Computed values

HfSe8Zr3 [P-43m] / PBEsol / formation energy -1.10 eV/atom
Ba2CaO9Sn3 [P-3m1] / PBEsol / formation energy -2.25 eV/atom
AuCu3 [P-6m2] / MACE-MPA-0 (machine-learned potential) / formation energy 0.07 eV/atom; vs experimental value: AuCu3 (phase not stated): formation enthalpy -6.84 kcal/mol (298.15 K)
cubic In2O3 / PBEsol / formation energy -1.69 eV/atom; vs experimental value: formation enthalpy -930.9 kJ/mol, or -1.93 eV/atom (298 K)
Br6Cs2InSc [Fm-3m] / PET-MAD-S 1.6 (machine-learned potential) / formation energy -1.92 eV/atom
HfNbO4 [P2_12_12] / r2SCAN / formation energy -3.28 eV/atom
GeO4Si [P1], P1 site ordering, fraction of unlike pairs = 50% / SevenNet-l3i5+D3(BJ) (machine-learned potential) / formation energy -2.21 eV/atom
GeMnO4 [Cmmm] / PBEsol (remark: not the ground state; doubtful: it includes the strain energy of another functional's geometry) / formation energy -1.76 eV/atom
cubic O3PbTi [Pm-3m] / MACE-MPA-0 (machine-learned potential) / formation energy -2.43 eV/atom; vs experimental value: O3PbTi (distorted CaTiO3 type, P4mm): formation enthalpy -286.5 kcal/mol, or -2.485 eV/atom (298 K)
AlGaIn2O6 [R3] / PBE+D3 / formation energy -1.97 eV/atom
AgAlPt2Ta12 [P2/m] / MACE-MPA-0 (machine-learned potential) / formation energy -0.20 eV/atom
C6Si5Sn [P3m1] / PET-OMAD-S+D3(BJ) (machine-learned potential) / formation energy -0.05 eV/atom